Q: What does PBE give for Mg2 O4 Ru1 [Cmce] (remark: doubtful: the run may have ended in a false, metastable or unconverged electronic or spin state)?
A: The density of states N(E) averaged over approximately E$_F$ ± 0.4 eV is 0.729 states/eV per atom and the maximum atom-resolved spin moment is 0.010 Bohr magnetons.

Task: estimate the PBEsol result for YAlO3 [R-3c] (-3.6% uniaxial strain along [0001], other dimensions held).
Answer: mean NN distance 1.939 Å, d$_{min}$(Al–first shell) 1.868 Å and largest Al–ligand distance in the first coordination shell 1.868 Å

Q: What does r2SCAN give for HfWSi4 [Amm2] (on the lattice of TiWSi4)?
A: The density of states N(E) averaged over approximately E$_F$ ± 0.2 eV is 0.392 states/eV per atom.

Q: What does rSCAN give for 2H-SiC ((0001) plane strained biaxially by -1.5%)?
A: The lowest ω$_{opt}$(Γ) (< 0 if imaginary) is 271.4 cm^-1.

Q: What does PBE give for Hf2CN [R-3m]?
A: The volume is 12.2 A^3/atom.

Q: What does PBEsol+D3(BJ) give for O1 Rb1 Tl1 [P4/nmm] (remark: doubtful: it includes the strain energy of another functional's geometry)?
A: The ΔH$_f$ is -0.82 eV/atom.

Q: What does PET-OMAD-S (machine-learned potential) give for Cd2 Se3 Te1 Zn2 [Pm]?
A: The ΔH$_f$ is -0.54 eV/atom.

Task: estimate the PET-OMat-S (machine-learned potential) result for As1 Cu3 S1 Se3 [R3m].
Answer: elastic constant C$_{44}$ 19.06 GPa, VRH Poisson's ratio 0.238, longitudinal acoustic velocity (polycrystalline average) 3.204 km/s, aggregate shear-wave velocity V$_S$ 1.879 km/s and elastic Debye temperature θ$_D$ 226.8 K

Task: estimate the PBE result for O6 Pb2 Ti1 Zr1 [Pmm2] (initial symmetry Pmm2) (remark: without LO-TO splitting).
Answer: top zone-centre optical mode 718 cm^-1

Q: What does PBE give for Cd2 Mg1 S4 Zn1 [Pmmm] (at p = 6 GPa)?
A: The calculated minimum direct band gap is 0.387 eV.

Q: What does PBEsol give for Co10 Fe3 Pt1 [P3m1] ((0001) plane strained biaxially by -1%)?
A: The volume is 10.9 A^3/atom.

Q: What does PBE give for Ru6Ir [P-3m1]?
A: The density of states N(E) averaged over approximately E$_F$ ± 0.4 eV is 0.829 states/eV per atom.

Q: What does PBE give for SiGe [Imm2] (-1.5% biaxial strain in the (001) plane)?
A: The E$_{strain}$ is 4.759 meV per atom and the average in-plane normal stress (+ tensile, − compressive) is -2.191 GPa.

Q: What does MACE-MPA-0 (machine-learned potential) give for C1 Si1 Ti2 [Pmmn] (remark: without LO-TO splitting)?
A: The top zone-centre optical mode is 628 cm^-1.

Q: What does GLLB-SC give for GaAl2N3 [P3m1] (+1.5% biaxial strain in the (10-10) plane, other dimensions held) (remark: doubtful)?
A: The hole eff. mass (directional harmonic avg.) is 0.628 m_0.

Task: estimate the PBEsol result for Al4 As2 P1 Sb1 [Cm] (remark: without LO-TO splitting).
Answer: top zone-centre optical mode 407 cm^-1

Task: estimate the PET-OMat-S (machine-learned potential) result for In2 Mg1 S6 Ti1 [R3].
Answer: bulk elastic modulus 70 GPa

Q: What does PBEsol give for delta-MoN [P6$_3$mc] (ε_[1$\bar{1}$00] = -1%, uniaxial) (remark: doubtful: the cells may differ in a second way, such as a distortion that only some of them made, so their differences needn't come from the stated change)?
A: The density of states N(E) averaged over approximately E$_F$ ± 0.4 eV is 0.413 states/eV per atom, the E$_{strain}$ is 1.727 meV per atom and the uniaxial stress (tension positive) is -5.057 GPa.

Task: estimate the PBE result for MnRuCo2Si2 [P-3m1].
Answer: volume 11.8 A^3/atom

Q: What does AM05 give for TaNbC2 [P-6m2] (+2.25% biaxial strain in the (10-10) plane, other dimensions held)?
A: The electronic density of states at the Fermi level N(E$_F$) is 0.852 states/eV per atom and the mean Fermi velocity ⟨v$_F$⟩ is 3.545 10⁵ m/s.

Experiment gives SiO2 (quartz, P3121) a band gap of 9.0 eV (approximate).
Q: What does PBE0@PBE give for moganite (SiO2) [C2/c]?
A: The calculated energy band gap is 8.41 eV.

Q: What does PBE give for GeSi2O6 [C2] (+3% biaxial strain in the (001) plane)?
A: The volume is 14.4 A^3/atom.

Q: What does PET-OMAD-S (machine-learned potential) give for Al3 Cu1 Pt1 [P3m1] ((0001) plane strained biaxially by +2%)?
A: The lowest ω$_{opt}$(Γ) (< 0 if imaginary) is 92.40 cm^-1.

Q: What does PBEsol give for Mo6 Nb1 Ta1 [P4/mmm]?
A: The volume is 16.2 A^3/atom.